Calculated properties

formula & case & functional & remark & result \\
\hline
the reaction Rh(acac)(cod)* → Rh(cyclo[CH2CH2CHCHCH2CHCHCH])(acac)* + H* on Rh(100) & acac: acetylacetonate, cod: 1,5-cyclooctadiene & RPBE//rev-vdW-DF2 & - & activation energy from the adsorbed reactant 0.79 eV; saddle-point energy with respect to the gaseous reactant 0.81 eV \\
formation of Ru(CH2CHCHCH2)(CO)2* and CO* from Ru(CH2CHCHCH2)(CO)3* on ruthenium (0001) precovered with CH2CHCHCH2 at an areal density of 1.9 × 10¹⁴ cm⁻² & slab area 1.59 × 10⁻¹⁴ cm² per cell & RPBE//rev-vdW-DF2 & a ligand is bound by another atom than usual & activation energy from the adsorbed reactant 0.18 eV \\
decomposition of adsorbed CNH to adsorbed NH and adsorbed atomic carbon on Al-terminated NiAl(100) & - & r2SCAN+rVV10//rev-vdW-DF2 & the same calculation in rev-vdW-DF2 missed its lab check & activation energy from the adsorbed reactant 1.15 eV \\
the reaction Ir(CH2CHCH2)3* → Ir(CH2CHCH2)2* + CH2CHCH2* on Ir(211) precovered with 7.7 CO per nm² & 1.82 nm² cell & r2SCAN+rVV10//rev-vdW-DF2 & the same calculation in rev-vdW-DF2 missed its lab check on clean surfaces' barriers & activation energy from the adsorbed reactant 0.31 eV; coverage-induced shift of the transition-state energy from its clean-surface value, both relative to the gas phase 3.28 eV \\